Crystal  System  Functional  q$_{B}$(reacting Cu, TS) from Bader charge analysis [e]  q$_{B}$(reacting S, TS) from Bader charge analysis [e]  q$_{B}$(reacting Hf, TS) from Bader charge analysis [e]  q$_{B}$(reacting N, TS) from Bader charge analysis [e]
bare Cu(111) surface  reaction [CH3S]* + HfCp(NMe2)3 → NMe2* + [CH3S]Hf(C5H5)(NMe2)2 (HfCp(NMe2)3 = (cyclopentadienyl)tris(dimethylamido)hafnium) at a full inhibitor layer of methanethiol (bound by MeSH → CH3S* + ½ H2; 6.1 per nm²), less one molecule per cell,, 1.48 nm² of surface per supercell  r2SCAN+rVV10  0.23  -0.52  2.29  -1.07